Be/Ge co-substituted wurtzite AlN with cation-site fractions of 12.5% Be and 12.5% Ge (zero pressure, single Al36Be6Ge6N48 SQS realization, uniform (no nucleation or domain walls) switching through the layered hexagonal structure) was studied in HSE06 on r²SCAN+rVV10 geometries (remark: not checked against measurements), where its switching barrier E_b equals 289.3 meV per formula unit.
Within PBEsol, HfO2:(Al,V) in the polar Pca2₁ phase, on 6.25% and 6.25% of cation sites respectively (stress-free, one Hf28Al2V2O64 SQS, most favourable unconstrained ferroelectric reversal path identified in a cell of 32 f.u.) (remark: not checked against measurements; the path passes a structure below both polar states) is found to have a switching barrier E_b of 13.2 meV per formula unit.
Within RPA@r²SCAN on r²SCAN+rVV10 geometries, ZnS (wurtzite, P6_3mc) (stress-free, uniform polarization reversal through the layered hexagonal structure) (remark: not checked against measurements) is found to have a switching barrier E_b of 323.7 meV per formula unit.
wurtzite GaN with Mg on 16.7% of the cation sites and Zr on 16.7% of the cation sites ((0001) film at -2% biaxial strain, one quasi-random Ga32Mg8Zr8N48 cell, uniform polarization reversal through the layered hexagonal structure) was studied in r²SCAN (remark: not checked against measurements), where its switching barrier E_b equals 440.9 meV per formula unit, its energy difference between the reversed and initial states at fixed dopant positions equals -1.0 meV per formula unit and its P_s along c (ΔP/2) equals 128.4 μC/cm2.
Zn/Si co-substituted wurtzite GaN with cation-site fractions of 8.33% Zn and 8.33% Si ((0001) film under -2% biaxial strain, one quasirandom Ga40Zn4Si4N48 supercell, lowest of the unconstrained polarization-reversal paths found, 48 f.u. reversed) was studied in PBEsol (remark: not checked against measurements), where its switching barrier E_b equals 110.7 meV per formula unit.
wz-AlN with Si and compensating vacancies on 6.25% and 2.08% of the cation lattice sites, respectively ((0001) film under 0% biaxial strain, one quasirandom Al44Si3N48 supercell, lowest of the unconstrained polarization-reversal paths found, 48 f.u. reversed) was studied in r²SCAN (remark: not checked against measurements), where its switching barrier E_b equals 68.0 meV per formula unit.
wurtzite AlN with Ti on 8.33% of the cation sites and C on 8.33% of the anion sites (stress-free, one quasi-random Al44Ti4C4N44 cell, uniform polarization reversal through the layered hexagonal structure) was studied in PBEsol (remark: not checked against measurements), where its switching barrier E_b equals 141.2 meV per formula unit, its energy difference between the reversed and initial states at fixed dopant positions equals 7.1 meV per formula unit and its P_s along c (ΔP/2) equals 130.5 μC/cm2.
Within LDA, polar orthorhombic (Pca21) ZrO2 with Mg on 3.12% of the cation sites and Ta on 6.25% of the cation sites (stress-free, one quasi-random Zr29Ta2MgO64 cell, uniform polarization reversal with oxygen crossing the cation planes, through Pbcm) (remark: not checked against measurements) is found to have a switching barrier E_b of 129.5 meV per formula unit, an energy difference between the reversed and initial states at fixed dopant positions of -0.7 meV per formula unit and a P_s along c (ΔP/2) of 66.9 μC/cm2.